Simulation summary

[HISS+SOC] IrY₂Si₂(100) surface (space group P4/mbm, tetragonal), 9.7 Å film (remark: doubtful: it includes the strain energy of another functional's geometry): surface energy per unit area = 1.75 J m⁻²
[PET-OMat-S (machine-learned potential)] HfTa2NbN4 (space group P3m1), (11-20) surface, 7.5 Å film: surface energy per unit area = 2.12 J m⁻²
[HSE12] Sb₆S₂Te₇(100) surface (space group C2/m, monoclinic), 8.3 Å film (remark: doubtful: it includes the strain energy of another functional's geometry): surface energy per unit area = 0.08 J m⁻²
[GGA-PBEsol] In₂Ni₄Sr(101) surface (space group I4/mcm, tetragonal), 13.8 Å film: surface energy per unit area = 1.25 J m⁻²